MgZn2O3 (Cmc21), -0.8% uniaxial strain along [010]; GGA-PBE; lattice constant a: 3.308 Å; cell parameter along the b axis: 16.90 Å; c-axis length: 5.276 Å; ρ: 4.572 g/cm³; mean nearest-neighbour distance: 1.992 Å; minimum first-shell distance around Mg: 1.985 Å
monoclinic AlGa$_{2}$N$_{2}$Sb (Cm); PET-MAD-S 1.6 (machine-learned potential); volume: 15 A^3/atom